N substituting for O near the a-HfO2/a-In3GaZn2O8 interface, a-In3GaZn2O8 side, 6.4 Å from interface 1, local coordination 1 Ga + 2 In + 1 Zn
functional: HISS
remark: one site in one model; the glass itself may hold the carrier; includes a wider rearrangement of the stack; the same calculation in HSE06 missed its lab check
defect level (+2/-1) above EV of a-In3GaZn2O8: 2.45 eV

near-interfacial O_i defect in an a-Al2O3/a-In3GaZn2O8 stack, 1.4 Å from interface 2 inside amorphous Al2O3, coordinated by 1 Al + 2 O in the +2 charge state and by 3 Al + 1 In in the -2 state
functional: hybrid DFT (HSE06)
remark: one site in one model; a metastable level; this method missed its lab check
defect level (0/-1) above EV of a-In3GaZn2O8: 1.66 eV
trap depth below the conduction band of amorphous In3GaZn2O8, 0/-1 transition: 0.60 eV
defect level (0/-1) above EV of a-Al2O3: 2.11 eV
trap depth below the conduction band of amorphous Al2O3, 0/-1 transition: 3.33 eV